Calculated properties

the Hf-N bond-breaking reaction in wet etching of an oxidized hafnium nitride surface (modeled as the cluster HfF$_{3}$-NH$_{2}$) by aqueous HF (explicit solvation by 3 further H2O, 1 mol dm⁻³ etchant, mechanism in which the metal first coordinates the new ligand) was studied in ωB97M-V/C-PCM//B3LYP-D4 (remark: this method missed its lab check; the metal has fewer neighbors than in many solids, so may react far more easily than its film; the metal may hold too few waters; ωB97M-V's barriers on metals are below measured ones), where its effective activation Gibbs energy at 25 °C (maximum rise above the lowest preceding minimum, reactants included) equals 43.7 kJ mol⁻¹ and its base-10 logarithm of the per-bond Eyring rate in s⁻¹ at 25 °C and an etchant concentration of 1 mol L⁻¹ equals 5.1. I trapped at a vacancy of Ta in tantalum nitride (TaN) [P$\bar{6}$2m] (most stable of the nonequivalent Ta vacancy sites) was studied in r2SCAN+rVV10 on rescaled r2SCAN geometries (remark: not checked against measurements; the small cell strains the interstitial, raising its energy; includes the vacancy's move to another kind of site), where its log10 of the vacancy-to-host-atom ratio at which half of the iodine is trapped at 100 °C equals -108.1, its log10 of the vacancy-to-host-atom ratio at which half of the iodine is trapped at 400 °C equals -60.1 and its log10 of the vacancy-to-host-atom ratio at which half of the iodine is trapped at 800 °C equals -37.9. monoclinic (P21/c) HfO2 with Sr on 3.12% of the cation sites and Mo on 3.12% of the cation sites (stress-free, one quasi-random Hf30SrMoO64 cell) was studied in HSE (remark: not checked against measurements), where its calculated energy band gap (counting any defect levels) equals 3.0 eV. Within HSE06 ΔSCF, a Si atom (bonded to 3 O at 1.66 to 1.84 Å and 1 Hf at 2.80 Å; 1.3 Å from the defect's centre; 0.7 Å into the amorphous SiO2 from the SiO2/HfO2 interface nearest the channel's upper face) at an O vacancy (charge 0; 0.1 Å into the amorphous HfO2 from the SiO2/HfO2 interface nearest the channel's upper face) in a stack of HfO$_{2}$/SiO$_{2}$ (IL)/Si(001) (remark: atoms' shifts narrowly missed their lab check; one small model of the interface; includes a wider rearrangement of the stack; atoms move off their sites; the frozen core made Si's shifts 12% too large in test molecules) is found to have a Si 2p core-level shift relative to the same atom in the defect-free structure of -0.85 eV. bond scission in Co(CO)$_{3}$(NO)* to give Co(CO)$_{3}$* and NO* on Si-terminated CoSi$_{2}$(111) with a pre-existing N adlayer of 5.4 atoms per nm² (periodic surface cell of 1.12 square nanometres) was studied in RPBE//rev-vdW-DF2 (remark: the layer has a lower arrangement that the search missed; the barrier may be too high, as the path starts above the reactants' lowest state; the saddle has no imaginary mode on a rigid slab; the surface itself rearranges; the layer rearranges into a higher form than its reference, and a lower one may exist; may include a further rebuilding of the surface; the layer is metastable), where its transition-state energy relative to the gas-phase reactant equals 0.86 eV. Within HISS, N on O's site near the interface of amorphous Al2O3 on β-Ga2O3(-201) (at a depth of 3.3 Å inside the β-Ga$_{2}$O$_{3}$, measured from interface 1) (remark: one site in one model; the same calculation in HSE06 missed its lab check) is found to have a (+2/0) charge transition level above the VBM of β-Ga$_{2}$O$_{3}$ of 2.30 eV and a (0/-1) charge transition level above the VBM of β-Ga$_{2}$O$_{3}$ of 3.59 eV. Within r2SCAN+rVV10, Sn_3 on ML 1T-PtSe$_{2}$ (most stable configuration found, no reaction with the surface) (remark: this method missed its lab check) is found to have a cluster binding energy per atom vs. separated adatoms on the surface (positive = bound) of 0.87 eV, an energy to remove one atom from the cluster as an isolated adatom of 1.54 eV and an E$_{bind}$ per atom, free-atom reference (positive = stable) of 2.50 eV. Within binary-encounter-Bethe (BEB) theory on G0W0 levels//ωB97X-D3(BJ), gaseous VH(vinyl)3 (name: hydridotrivinylvanadium) (remark: not checked against measurements) is found to have an electron collisional ionisation rate coefficient in a Maxwellian plasma with kT_e = 2 eV of 8.5e-16 m³/s, an electron collisional ionisation rate coefficient in a Maxwellian plasma with kT_e = 3 eV of 5.9e-15 m³/s, an electron collisional ionisation rate coefficient in a Maxwellian plasma with kT_e = 5 eV of 3.4e-14 m³/s and an electron collisional ionisation rate coefficient in a Maxwellian plasma with kT_e = 10 eV of 1.6e-13 m³/s. Within r2SCAN+rVV10//rev-vdW-DF2, CHC* → C2* + H* on Al/Ru-terminated RuAl(110) (remark: not checked against measurements; the slab's lower magnetic state isn't used) is found to have an energy change of the surface reaction, each species adsorbed on its own of 0.21 eV. Within HSE06-D3(BJ)//r2SCAN+rVV10, the reaction N-AlMe2* + NH2 → N-AlMe(NH2)* + Me (ligand's substitution by a radical; following N-H* + AlMe3 → N-AlMe2* + CH4; the grafted Al is bonded to one N and one NH2 of the surface) on AlN(10$\bar{1}$0) with NH$_{2}$ on every surface Al and H on every surface N, one per atom (0.93 nm² simulation cell) (remark: not checked against measurements) is found to have an activation energy with respect to the adsorbed reactant of 1.04 eV, a transition-state energy relative to the separated reactants of 0.69 eV and a reverse barrier from the adsorbed products of 2.12 eV. the product complex of the gas-phase abstraction Rh(MeCp)(chd) + O → Rh(cyclo[C(CH2)CHCHCHCH])(chd) + OH (triplet; chd: 1,3-cyclohexadiene) was studied in PW6B95-D3(BJ)//ωB97X-D3(BJ) (remark: not checked against measurements), where its H(298 K) − ΣH(free reactants, 298 K) equals -193.3 kJ mol⁻¹. Within r2SCAN+rVV10, the band of the antisymmetric C-H stretch of CH3 bonded to C (mixed with the antisymmetric C-H stretch of CH2 bonded to C and Zn; the 2nd highest in wavenumber of 3 such; one mode per cell) at the reacting site after the step ZnEt2 → ZnEt* + Et* on bare Mo(110) (1.1 nm² cell) (remark: not checked against measurements; the product may have lower forms) is found to have an IR band intensity per simulation cell (electric field along the surface normal) of 0.0 km/mol.